Calculated properties

BaLaMn2O6 (space group P4/mmm) was studied in r2SCAN, where its highest spin moment of any atom equals 3.400 μB.
Within PBE0@PBE, GaAl2BN4 (space group I-42m, no. 121) is found to have a computed VBM–CBM gap of 5.0 eV.
ordered Mg0.875Zn0.125O (space group P2/m, no. 10) (biaxially strained by -1.5% in the (010) plane) was studied in PBE (remark: without LO-TO splitting), where its maximum zone-center phonon frequency (no LO-TO splitting) equals 660 cm^-1.
K2Fe2V4O13 (space group C2/m, no. 12) was studied in PBE+U, where its magnetization M equals 0.0 μB/atom.
Within GFN1-xTB (tight binding), ordered Sn0.5Ge0.5 (space group P63mc, no. 186) (uniaxial [11-20] strain of -0.8%) is found to have a volume per atom of 28 Å³/atom.
RuPt (space group P-6m2, no. 187) (biaxially strained by -1.5% in the (11-20) plane) was studied in optB88-vdW, where its mean density of states in a window of roughly ±0.2 eV centred on E_F equals 1.392 states/eV per atom, its avg. Fermi velocity v_F equals 3.517 10⁵ m/s, its energy difference ΔE with respect to the unstrained lattice equals 8.254 meV atom⁻¹ and its average in-plane stress (tensile positive) equals -5.839 GPa.
Within optB88-vdW, Ba2TiPbO6 (space group Fm-3m, no. 225) is found to have an enthalpy of formation of -2.7 eV atom⁻¹.
LiLaMo2O8 (space group I-4, no. 82) (P = 2 GPa) was studied in PBE, where its computed VBM–CBM gap equals 3.4 eV.